First-principles data

r²SCAN run on orthorhombic Ag3GaO5Si in No. 20 finished: calculated bandgap energy = 0.84 eV